First-principles data

Formula & Case & Functional & Remark & Result \\
\hline
Pb at the Σ5 (310)[001] symmetric tilt grain boundary in fcc Cu & one solute atom per 0.81 nm² & RPBE & only its sign in r2SCAN was checked against measurements & change in ideal work of separation per segregant atom, Rice-Wang thermodynamic model, segregant remaining at its as-fractured site (negative if embrittling) -0.81 eV \\
interfacial Cu in the Mo(110)/Ta-TaN(0001) coincidence interface (Ta-terminated TaN, WC structure type) & one solute atom per 1.05 nm², matched at 15:14 surface cells, rotated by 0.4°, TaN strained by 1.4% and -0.7% & PBEsol & the same calculation in r2SCAN missed its lab check; an idealized interface, with no sites tried inside the TaN & Δ(2γ_int) per solute atom in the Rice-Wang model, solute on the TaN fracture surface (negative = embrittling) -0.70 eV \\
interfacial F in the Rh(111)/N-TiN(111) coincidence interface (N-terminated TiN) & one solute atom per 1.00 nm², matched at 16:13 surface cells, rotated by 13.9°, TiN strained by -0.4% and -0.4% & PBEsol & the same calculation in r2SCAN missed its lab check; an idealized interface, with no sites tried inside the TiN; a lower, rearranged form isn't counted & Δ(2γ_int) per solute atom in the Rice-Wang model, solute on the Rh fracture surface (negative = embrittling) -2.33 eV \\
interfacial Th in the Ir(111)/two-layer graphene coincidence supercell & one solute atom per 0.83 nm², matched at 13:16 surface cells, rotated by 13.9°, graphene strained by -0.5% and -0.5% & RPBE+D4 & the same calculation in r2SCAN missed its lab check; an idealized interface, with no sites tried inside the graphene & Rice-Wang strengthening energy per solute atom (negative if embrittling) with the solute on the graphene fracture surface 8.30 eV \\
Ta impurity at the (11$\bar{2}$3) symmetric tilt boundary with [1$\bar{1}$00] tilt axis in hexagonal close-packed Ru & one solute atom per 0.83 nm² & PBEsol & only its sign in r2SCAN was checked against measurements & change in ideal work of separation per segregant atom, Rice-Wang thermodynamic model, segregant remaining at its as-fractured site (negative if embrittling) 0.48 eV \\
chlorine at the coincidence-lattice interface between Rh(111) and the N-terminated (000$\bar{1}$) face of wurtzite-structure AlN & one solute atom per 0.75 nm², matched at 4:3 surface cells, rotated by 30°, AlN strained by -0.1% and -0.1% & r²SCAN & this method missed its lab check; an idealized interface, with no sites tried inside the AlN; includes a transfer of charge that parted faces wouldn't have & Δ(2γ_int) per solute atom in the Rice-Wang model, solute on the AlN fracture surface (negative = embrittling) -2.37 eV; solute effect on work of separation, ΔW$_{sep}$ per unit area, solute on the AlN cleavage surface -0.51 J m-2 \\
interfacial Ru in the Cu(111)/N-TaN(0001) coincidence interface (N-terminated TaN, WC structure type) & one solute atom per 0.66 nm², matched at 4:3 surface cells, rotated by 30°, TaN strained by -0.6% and -0.6% & r²SCAN & this method missed its lab check; an idealized interface, with no sites tried inside the TaN; the fracture surfaces are metastable & Δ(2γ_int) per solute atom in the Rice-Wang model, solute on the TaN fracture surface (negative = embrittling) 0.00 eV; solute effect on work of separation, ΔW$_{sep}$ per unit area, solute on the TaN cleavage surface 0.00 J m-2 \\
S at the Σ5 (310)[001] symmetric tilt grain boundary in fcc Rh & one solute atom per 0.91 nm² & RPBE & only its sign in r2SCAN was checked against measurements & change in ideal work of separation per segregant atom, Rice-Wang thermodynamic model, segregant remaining at its as-fractured site (negative if embrittling) -1.90 eV \\
Zn at the coincidence interface of Mo(110) with Al-terminated α-Al2O3(0001) & one solute atom per 0.77 nm², matched at 11:4 surface cells, rotated by 7.1°, Al2O3 strained by 2.4% and -3.9% & PBEsol & the same calculation in r2SCAN missed its lab check; an idealized interface, with no sites tried inside the Al2O3; the cell's two interfaces act on each other across the thin layer & Δ(2γ_int) per solute atom in the Rice-Wang model, solute on the Mo fracture surface (negative = embrittling) -0.51 eV \\
interfacial Zn in the Cu(111)/two-layer graphene coincidence supercell & one solute atom per 0.66 nm², matched at 12:13 surface cells, rotated by 16.1°, graphene strained by -1.5% and -1.5% & RPBE+D4 & the same calculation in r2SCAN missed its lab check; an idealized interface, with no sites tried inside the graphene & Rice-Wang strengthening energy per solute atom (negative if embrittling) with the solute on the graphene fracture surface 1.47 eV \\
Si_Al at the Σ3 (111)[1$\bar{1}$0] STGB in CsCl-type RhAl & one solute atom per 0.61 nm² & r²SCAN & not checked against measurements; the fracture surfaces are metastable & Rice-Wang ΔW$_{sep}$ per solute, most favorable free-surface site on either side of the fracture (< 0 embrittling) -0.62 eV; change in the Griffith work of interfacial separation due to the solute (most stable site on either fracture surface) -0.16 J m-2; FS segregation energy of the solute from a substitutional site in bulk RhAl, minimum-energy site on either fracture surface (negative = bound) -1.29 eV \\
P substituting for Al at the coincidence interface of Al-terminated θ-CuAl2(001) with TiN(001) & one solute atom per 0.72 nm², matched at 1:4 surface cells, rotated by 0°, TiN strained by 0.3% and 0.3% & RPBE & the same calculation in r2SCAN missed its lab check; an idealized interface, with no sites tried inside the TiN & Δ(2γ_int) per solute atom in the Rice-Wang model, solute on the CuAl$_2$ fracture surface (negative = embrittling) -0.27 eV \\